First-principles data

crystal  symmetry  system  method  result
BaAg2GeS4  I-42m  (001) surface  r2SCAN+rVV10  γ_surf 0.5 J/m2
monoclinic Al2HgLi2S5  C2, no. 5  -  r²SCAN  V/N 21 A^3/atom
ScAu3Zn2  P-3m1  -  r²SCAN  V/N 17 A^3/atom
hexagonal In9Se8  P-6m2, no. 187  -  a learned potential, on slabs that it relaxed and DFT didn't  weighted surface energy ⟨γ⟩ from the Wulff construction (slabs optimised with an ML potential, not with DFT) 0.23 J/m2; surface area share of the dominant form in the equilibrium morphology (slabs relaxed by ML potential, not DFT) 59 %; equilibrium morphology flatness from MLFF-optimised slabs without DFT re-optimisation 2.96; elongation of the Wulff construction from slabs optimized with a machine learning interatomic potential but not with DFT 1; equilibrium morphology sphericity (slabs optimised by ML potential, not by DFT) 0.77
(203)-oriented tetragonal MnNi2Pt3 surface  P4/mmm, no. 123  -  r²SCAN  γ_surf 2.3 J/m2
trigonal Cl2S2SnZn  P-3m1, no. 164  -  r2SCAN+rVV10  B0 31 GPa
LiZnAsS4  I-4  -  NEVPT2  Co(II) ⁴T1(F) d–d band energy 0.97 eV; ⁴T1(P) crystal-field transition energy of divalent cobalt 2.46 eV
trigonal O9Pa2Th2  P-3m1, no. 164  -  r²SCAN  B0 204 GPa
(100)-oriented tetragonal Ba2O3PtSc surface  P4/nmm, no. 129  -  r²SCAN  work function φ 1.8 eV
monoclinic Mg4O5Zn  C2/m, no. 12  -  r2SCAN+rVV10  modulus of rigidity 122 GPa; elastic modulus 297 GPa
triclinic AlBr4I2Y  P-1, no. 2  -  r2SCAN+D4  modulus of rigidity 4 GPa; elastic modulus 10 GPa
tetragonal B6Ba2Ir6Na3  I4/mmm, no. 139  -  r2SCAN+rVV10  crystal density 8.12 g/cc; ΔE vs. competing phases 42 meV/atom; E_coh 5.78 eV per atom; density of states at the Fermi energy 0.24 per eV per atom
orthorhombic O4SrTlV  P2_12_12_1, no. 19  -  the study of doping limits (r2SCAN, against HSE06's band edges)  n-type doping limit below the conduction band minimum 1.21 eV; p-type Fermi level limit above Ev 1.15 eV
SrCa2Ti2O7  Cmc21  (100) surface  r²SCAN  γ_surf 1.0 J/m2
tetragonal As2Mg7Te6Zn2  P-4m2, no. 115  -  r2SCAN+rVV10  crystal density 4.06 g/cc; ΔE vs. competing phases 56 meV/atom; E_coh 2.99 eV per atom
monoclinic Fe8Se18Sn  P2_1, no. 4  -  HSE06  calculated bandgap 0.8 eV